DFT results

HSE06-D3(BJ)//r2SCAN+rVV10 run on silicon (100) surface in the 2×1 reconstruction with one hydrogen atom at each end of every dimer, etch step (*Si)2(*SiH)SnF + HF(g) → (*Si)(*SiH)SnF2 + *SiH (HF breaking the Sn-Si back bond; Sn in place of the reacting Si atom), 1.18 nm² slab model (remark: its k-points omit Γ, so the gap may be too wide) finished: computed gap of the thin slab with its surface states (before the step) = 2.04 eV, highest occupied level of the slab (before the step, relative to vacuum) = -5.84 eV, lowest unoccupied level of the slab (before the step, relative to vacuum) = -3.80 eV, computed gap of the thin slab with its surface states (at the transition state) = 1.97 eV, computed gap of the thin slab with its surface states (with the products adsorbed) = 2.18 eV
HSE run on Pb2ZrTiO6 (space group R3m), H on O's site, on the 9b site with 1 Ti + 1 Zr neighbours at a mean 2.05 Å (remark: this method missed its lab check) finished: highest stable charge = 1 e